Calculated properties

At the r2SCAN level, an ordered alloy with Y on 1 of 6 Al sites in AlN [P63mc] (wurtzite structure, neutral Al5YN6 cell of symmetry P31m, in tension along [0001], other stresses relaxed) shows a strain energy at 1% tensile strain of 1.0 meV atom⁻¹, a strain energy at 2.5% tensile strain of 6.4 meV atom⁻¹, a strain energy at 5% tensile strain of 25.4 meV atom⁻¹, a strain energy at 7.5% tensile strain of 56.5 meV atom⁻¹, a strain energy at 10% tensile strain of 98.3 meV atom⁻¹ and a strain energy at 12.5% tensile strain of 148.9 meV atom⁻¹.

At the harmonic transition-state theory on optB88-vdW//rev-vdW-DF2 level, the reaction SiH2F* → SiHF* + H* on Si-terminated tetragonal WSi2(112) (remark: the same calculation in rev-vdW-DF2 missed its lab check on barriers; the surface itself rearranges) shows a 300 °C reverse rate constant per site at unit coverages, log10(k/s⁻¹) of 5.0.

At the LAK on r2SCAN geometries level, a Ga atom (bonded to 4 O; 2.36 Å from the defect) at interstitial H (charge -1; as a hydroxyl; nearest metals Ga at 2.4 Å, Ga at 2.4 Å, Ga at 2.8 Å, Ga at 3.0 Å and Ga at 3.3 Å) in amorphous Ga2O3 (remark: such values missed their lab check; a learned potential made the glass; metals trap two of the electrons, and in HSE06 such forms are almost never as stable as charge +1; includes a lasting rearrangement of the glass) shows a NQCC C_Q for Ga-71 of -14.8 MHz.

At the RPBE ΔSCF on r2SCAN+rVV10 geometries level, a Cl atom (bonded to Si, and to Ti of the surface; Cl-Si 2.24 Å, Cl-surface Ti 2.62 Å; one of 2 alike) of intact adsorbed Si2Cl6 on clean TiN(100) (θ = 0.86 nm⁻²) (remark: its lab check passed, but had no case like this; partly dissociated, with a bond stretched by over 18%) shows a Cl 2p3/2 core-level binding energy (CLBE, Fermi-level reference, aligned to one measured peak) of 199.34 eV.

At the r2SCAN level, Si substituting for Sc at the coincidence interface of Al3Sc(111) with Ti(0001) (substituting for Sc 3.6 Å from the interface plane, one solute atom per 0.87 nm², matched at 1:4 surface cells, rotated by 0°, Ti strained by -1.6% and -1.6%) (remark: not checked against measurements; an idealized interface, with no sites tried inside the Ti) shows an E_seg vs. substitutional solute in bulk Al₃Sc (E_seg < 0: segregation favored) of -0.17 eV.

At the transition-state theory on r2SCAN+rVV10 level, the ligand transfer F* + SiHCl(CH3)2 → Cl* + SiHF(CH3)2, which hands Cl to a top Al atom (originally bonded to 3 O and 3 F) on fluorinated (0001)-oriented alpha-phase Al₂O₃, fluorine areal density 15.3×10¹⁴ cm⁻² (A = 1.37 nm² per surface cell) (remark: this method missed its lab check on barriers; a surface atom is also pulled from its site) shows a log10(k/s⁻¹) from the adsorbed state at 150 °C of -20.8, a log10(k/s⁻¹) from the adsorbed state at 250 °C of -14.4 and a log10(k/s⁻¹) from the adsorbed state at 350 °C of -10.0.

According to DD-PBE0 on HSE06 geometries, a Cl dopant on a C site in 4H-SiC (4H polytype, charge 0, spin 1/2, on the hexagonal site of C, about Cs symmetry, nucleus: Si with 4 C at 1.88 to 1.91 Å and 1 Si at 2.64 Å, 2.64 Å from the atom with the most spin, mean of 2 alike) has a site spin magnetisation (Voronoi-cell integration) of 0.057 electrons.

At the transition-state theory on RPBE//r2SCAN+rVV10 level, the etch step (*Si)GeH2(OH) + HF(g) → *SiH + GeH2F(OH)(g) (HF breaking the last Ge-Si back bond) on mono-H-terminated Si(111), one H per top-layer Si (A = 1.15 nm² per surface cell) (remark: r2SCAN+rVV10 missed its lab check on barriers) shows a log10 of the rate of passing over the activation barrier in s⁻¹ per available site, gas reactant at 1 Torr, 25 °C of -24.0, a log10 of the rate of passing over the activation barrier in s⁻¹ per available site, gas reactant at 1 Torr, 250 °C of -12.6, a log10 of the rate of passing over the activation barrier in s⁻¹ per available site, gas reactant at 1 Torr, 600 °C of -6.4, a log10(k/s⁻¹) from the adsorbed state at 25 °C of -18.1 and a log10(k/s⁻¹) from the adsorbed state at 250 °C of -5.0.

According to transition-state theory on optB88-vdW//r2SCAN+rVV10, HfCl4 adsorbed on a full inhibitor layer of 1,2,4-triazole (bound by triazole → C2H3N3*; 3.8 per nm²), less one molecule per cell, on clean Ru(0001) (cell footprint 1.57 nm², gas pressure set to 10 Pa) (remark: not checked against measurements; with estimated vibrations) has a log10 of the equilibrium site occupancy (fraction of sites) by the intact molecule at 250 °C, neglecting reactions of 0.0.

At the LAK on r2SCAN geometries level, an O atom (bonded to 3 In and 1 Ga; 3.82 Å from the defect) at interstitial H (charge +1; as a hydroxyl; nearest metals Zn at 2.5 Å, Zn at 2.6 Å, In at 2.7 Å, Zn at 2.9 Å and Zn at 3.0 Å) in non-crystalline InGaZnO₄ formed by cooling at 3 kelvin per picosecond (remark: such values missed their lab check; a learned potential made the glass; the sign means little, as η is near 1) shows a ¹⁷O quadrupole coupling constant (C_Q) of -2.12 MHz.

At the harmonic transition-state theory on RPBE//rev-vdW-DF2 level, the decomposition of surface-bound Ti(C₂H₅)Cl₃ to surface-bound TiCl₃ and C₂H₅ on aluminum-terminated Al₃Ti(110) shows a log10(kf/s⁻¹) at 200 °C of 8.6, a log10(kf/s⁻¹) at 300 °C of 9.5, a log10(kf/s⁻¹) at 400 °C of 10.2 and a 300 °C reverse rate constant per site at unit coverages, log10(k/s⁻¹) of 8.1.

At the r2SCAN+rVV10 level, originally adsorbate-free diamond(100) with rows of non-buckled dimers in 2×1 order, with 15.8 O nm⁻² added by adsorption (A = 1.01 nm² per surface cell) (remark: a rebuilt layer, which a real surface needn't reach; from a provisional projection; r2SCAN+rVV10's magnetism here may be an artefact) shows a mean O-C ICOHP for added O bonded to 1 C of -22.97 eV and a ⟨ICOBI⟩(O–C), added O, CN_C = 1 of 1.96.

According to B3LYP-D4/C-PCM with 12 explicit outer waters, the triply charged cation [Ru(C₂H₃N₃)₂(H₂O)₄]³⁺ in water (octahedral, doublet, ligand bound by 2 ring N, protonated at ring N ×2; ligand, in any protonation state: 1,2,4-triazole) has a dav(Ru–N_ring) of 2.024 angstrom, a mean bond length ⟨Ru–Ow⟩ of 2.080 angstrom, a number of solute–H···OH₂ hydrogen bonds to the outer waters of 9 and a no. of H-bonds accepted from outer H₂O of 2.

According to r2SCAN, an In atom (bonded to 6 O; 3.30 Å from the defect) at interstitial H (charge -1; as H on metal; nearest metals Zn at 1.6 Å, In at 2.0 Å, In at 3.3 Å, Ga at 3.4 Å and In at 3.6 Å) in amorphous In-Ga-Zn-O (In:Ga:Zn = 2:2:1) (remark: not checked against measurements; a learned potential made the glass; usually not the lowest form at this charge; includes a lasting rearrangement of the glass; without the cell's charged background, about 0.2 eV higher per unit of positive charge; with the core hole its sign may differ) has an In 1s BE shift (initial state only) vs. mean In BE of the defect-free film of 0.06 eV and an initial-state chemical shift of the In 1s XPS binding energy from the same atom's defect-free value of -0.10 eV.

According to transition-state theory on r2SCAN+rVV10, hexanethiol adsorbed on clean Cu(111) (slab cell with a surface area of 0.88 nm²) (remark: crowded by its periodic images) has an Arrhenius Ea for molecular desorption at 250 °C of 1.33 eV, a log10 of the pre-exponential for desorption of the adsorbed molecule without reaction, in s⁻¹, at 250 °C of 18.1, a decadic logarithm of the molecular desorption rate constant in s⁻¹ at 150 °C of 2.3, a decadic logarithm of the molecular desorption rate constant in s⁻¹ at 250 °C of 5.3, a decadic logarithm of the molecular desorption rate constant in s⁻¹ at 350 °C of 7.4 and a decadic logarithm of the molecular desorption rate constant in s⁻¹ at 450 °C of 8.8.

At the PBE0-D3(BJ)/SMD//B3LYP-D4 level, Si–O bond cleavage in Si(OH)₃-OSiH₃ (a cluster model of SiO₂) by F⁻ in aqueous solution (explicit solvation by 4 further H2O, 1 mol dm⁻³ etchant, by an associative mechanism) (remark: this method missed its lab check) shows a Gibbs free energy of association of the separated reactants into the reactant complex at 25 °C of 2.9 kJ mol⁻¹, a G_rel of the 1st TS (forming Si–F bond, 25 °C, zero at separated reactants) of 41.8 kJ mol⁻¹, a ΔG(INT) vs. separated reactants (adduct, 25 °C) of 23.8 kJ mol⁻¹, a free energy of the second transition state (Si–O bond breaking) relative to the isolated reactants at 25 °C of 56.5 kJ mol⁻¹ and a Gibbs free energy of the product complex relative to the separated reactants at 25 °C of 15.2 kJ mol⁻¹.